DFT results

[optB86b-vdW] trigonal germanium diselenide (GeSe₂) (space group P3̄m1): mass density = 5.56 g/cm³, decomposition energy ΔEd (compound minus competing phases) = 79 meV atom⁻¹, Fermi-level density of states = 0.33 per eV per atom; vs measured: GeSe2 (amorphous): density 4.16 g/cm³ (293 K)